r2SCAN+rVV10 predicts that one NH3 molecule in borophosphosilicate glass (BPSG) with 3 B and 2 P atoms per 14 Si atoms (Si28B6P4O75 cell) (TS structure at the bottleneck window of one cell, a ring made up of 8 Si, 3 B, 1 P and 12 O, centered 2.08 Å from the nearest atom of the guest-free glass, shortest contact r(H···O) = 1.91 Å) (remark: the glass is a bond-switching model; a lower path may be missing) has a highest harmonic normal-mode frequency of the gas species with the glass network fixed of 3550 cm⁻¹, a 2nd largest harmonic wavenumber of the guest species with the host immobilized of 3480 cm⁻¹, a 3rd highest harmonic frequency of the guest (host atoms fixed) of 3410 cm⁻¹, a guest harm. vib. freq. (4th highest, glass fixed) of 1660 cm⁻¹, a guest harm. vib. freq. (5th highest, glass fixed) of 1640 cm⁻¹ and a guest harm. vib. freq. (6th highest, glass fixed) of 1290 cm⁻¹. transition-state theory on r2SCAN+rVV10 (no better than guessing on published processes) gives the initial uptake of bis(2,4-dimethylpentadienyl)ruthenium after the inhibitor bis(dimethylamino)dimethylsilane (100 Pa; a full layer wherever it stays) on clean Ru(0001) vs. SiOCH modelled as methylated a-SiO2 with 2.8 Si-CH3/nm² and 1.4 OH/nm² (precursor pressure at the surface 10 Pa) (remark: this method missed its lab check on sticking probabilities; first steps on ideal surfaces, not a film's selectivity; one patch of a glass that a learned potential made; the slab may have a lower form; this approach missed its lab check on selectivity; uptake on Ru(0001) may be too high; uptake on SiOCH is rough) a decadic logarithm of the uptake rate ratio r(Ru(0001))/r(SiOCH) at 150 °C of 10.3, a decadic logarithm of the uptake rate ratio r(Ru(0001))/r(SiOCH) at 250 °C of 7.9 and a decadic logarithm of the uptake rate ratio r(Ru(0001))/r(SiOCH) at 350 °C of 6.3. ωB97X-D3(BJ) predicts that the reactant-side complex (gas-phase insertion, AlCl3 + SiCl2 → Al(SiCl3)Cl2) (multiplicity: singlet) has an entropy relative to the separated reactants at 298 K and 1 bar of -162.3 J/(mol K), a bond length d_Al–Cl of the additional bond between the two reacting species of 2.23 Å, a Mayer bond order of the additional Al–Cl bond between the two reactants of 0.74 and a Hirshfeld charge of the first reactant fragment of -0.08 e. rev-vdW-DF2 gives CH3CC* → CH2CC* + H* on the Al-terminated RuAl(100) surface a C-H bond length in the transition state (breaking bond) of 1.70 Å, a modulus of the imaginary harmonic frequency of the transition structure on a rigid slab of 1165 cm⁻¹, a transition-state net Bader charge of the adsorbate of -2.68 e and a ZPVE correction to the forward barrier height of -0.15 eV. r2SCAN+rVV10 gives single Cs atom on free-standing graphene with a C monovacancy (remark: this method missed its lab check) an adsorption energy at the most stable site, relative to the isolated atom (positive = bound) of 2.78 eV, a transition-state energy relative to the isolated atom, for passage through the sheet of 7.97 eV, an energy change on moving one Cs atom from the bulk to its most stable site of -2.01 eV, an energy of the penetration transition state referenced to bulk Cs of 8.74 eV, an energy of the most strongly bound site measured from the adatom state on the pristine sheet of -1.04 eV and a ΔETS for passing through the sheet (ref. adatom on pristine sheet) of 9.71 eV. HISS + one-dimensional multiphonon theory with HSE06 coupling gives a H_i-O_i pair in beta-Si3N4 (net magnetization 1 μB (q = 0), 0 μB (q = -1), metastable geometry for q = 0) (remark: one charge is never the lowest (negative U); from an extrapolated curve; near or past the s-wave limit, so it only shows fast capture; such values missed their lab check badly, and real capture can be far faster) a hole capture cross section by direct multiphonon emission at room temperature for the defect in charge state -1 of 1.8e-13 cm². PBEsol + Boltzmann transport with a constant relaxation time gives Rb2Zn5Sb4 [Cmcm] (r2SCAN structure, axes b < a < c) (remark: the same calculation in r2SCAN missed its lab check on Hall coefficients for a constant mean free path; without dispersion, so weakly bound layers or chains may lie too far apart; its Fermi surface is small, so slight doping could change this greatly; it has a gap, or nearly one, in some functional, so may be no metal; a component's sign depends on the scattering that is assumed; so anisotropic that a polycrystal's value can lie far from the mean) a 295 K ordinary Hall coeff. (low field, B along a, − for electrons, + for holes) of -282 ×10⁻¹⁰ m³/C, a low-field ordinary Hall constant at 295 K for a field applied along the b direction (positive if hole-like) of -214 ×10⁻¹⁰ m³/C, a low-field ordinary RH (295 K, H ∥ c) of -187 ×10⁻¹⁰ m³/C and an ordinary Hall coefficient R0 in the weak-field limit at 295 K, averaged over directions (negative for electron-like carriers) of -228 ×10⁻¹⁰ m³/C. DFT-PBEsol predicts that wurtzite AlN with Mg on 4.17% of the cation sites and V on 2.08% of the cation sites (stress-free, one quasi-random Al45Mg2VN48 cell, single domain) (remark: not checked against measurements) has a stress-form piezoelectric constant (e33) of 1.64 C m⁻², a stress-form piezoelectric constant (e31) of -0.63 C m⁻², a stress-form piezoelectric constant (e15) of -0.32 C m⁻² and an effective thin-film piezoelectric coefficient e31,f of -1.17 C m⁻². LC-ωPBE-D3(BJ)/SMD//B3LYP-D4 with no outer waters predicts that [Cu(H2O)6]²⁺ + CH5N ⇌ [Cu(CH5N)(H2O)5]²⁺ + H2O in water (ligand, in any protonation state: methylamine) (remark: the same calculation in ωB97M-V/SMD missed its lab check; the method's mean absolute error on like measurements is 8.8 log units) has a log10 K_assoc at T = 25 °C of 8.9. PBEsol ΔSCF on HSE06 geometries gives a Zn atom (bonded to 5 O at 1.96 to 2.17 Å; 4.5 Å into the amorphous InGaZnO4 from the interface) in a stack of amorphous HfO2/amorphous InGaZnO4 heterostructure (remark: atoms' shifts narrowly missed their lab check; one small model of the interface) a Zn 2p binding energy shift relative to the average inside the amorphous InGaZnO4 of -0.45 eV, an initial-state Zn 2p CLS (vs. a-InGaZnO4 interior average) of -0.48 eV and a final-state term of ΔEB(Zn 2p) relative to the mean line inside the a-InGaZnO4 of 0.03 eV. LC-ωPBE-D3(BJ)/SMD//B3LYP-D4 gives aqueous-phase Ga–O bond scission by HF + H3O⁺ in the Ga2O3 model cluster Ga(OH)2(H2O)-OGa(OH)2(H2O) (3 extra explicit H2O, [preassociated etchant] = 1 M, via initial coordination of the entering group to the metal) (remark: this method missed its lab check; the change with temperature is unreliable; the metal has fewer neighbors than in many solids, so may react far more easily than its film; the metal may hold too few waters; ωB97M-V's barriers on metals are below measured ones; forms with a further bridge, which can be much lower, were left out) a log10 of the per-bond transition state theory rate in s⁻¹ at 80 °C with 1 M preformed etchant complex of 5.5. r2SCAN+rVV10 gives brookite TiO2 with 7 Ge for Ti in 8 formula units (one quasi-random cell, stress-free) (remark: this method missed its lab check; these methods wrongly put other TiO2 phases below rutile; the brookite cell's phonons weren't tested) an energy with the rutile phase taken as zero of 159.2 meV per formula unit. B2GP-PLYP-D3(BJ)//ωB97X-D3(BJ) predicts that the gas-phase dissociative electron attachment e⁻ + ZnCl(acac) → Zn(acac) + Cl⁻ (acac: acetylacetonato) (remark: not checked against measurements) has a 0 K thermochemical threshold energy of 1.03 eV. DFT-PBEsol gives In5 cluster adsorbed on clean MgO(100) (most stable cluster geometry obtained, surface reaction not included) (remark: the same calculation in r2SCAN+rVV10 missed its lab check) an Eb = [n E_adatom/slab − E_cluster/slab − (n − 1) E_slab]/n of 1.14 eV, an energy required to detach a single atom from the cluster onto the bare surface as an isolated adatom of 0.91 eV, an average binding energy per atom of the supported cluster, free-atom reference (positive = bound) of 1.91 eV and a splitting energy into 3-atom + 2-atom adsorbed clusters of 1.82 eV. DFT-r2SCAN predicts that C_Si at the perfect screw dislocation in cubic Si [No. 227] (Burgers vector 1/2⟨110⟩, line along ⟨110⟩, core structure: glide set, reconstructed with a double period, one defect per 15.4 Å of line) has a shortest interatomic distance to C at the core in charge state 0 of 1.96 Å, a Löwdin charge on C at the dislocation core in charge state 0 of -0.79 e, a distance of the lowest-energy site from the dislocation core centre, charge state 0 of 4.1 Å and an excess Voronoi volume, in the undecorated dislocation core, of the lowest-energy site for defect charge 0 of -3.7 %. scalar-relativistic ωB97M-V predicts that an isolated Ge⁰–Cs⁰ atom pair (lowest-lying state found, central collision (b = 0), energy in the centre-of-mass frame) (remark: not checked against measurements) has a r_min at 1000 eV of 0.667 Å and a r_min at 3000 eV of 0.4706 Å.